Computed values

* Ba$_{2}$PtAg$_{3}$Sn$_{4}$ (P-4m2, #115): r2SCAN reflectance at a wavelength of 450 nm 44 %, reflectance at a wavelength of 550 nm 42 %, reflectance at a wavelength of 633 nm 58 %, reflectance at a wavelength of 650 nm 59 %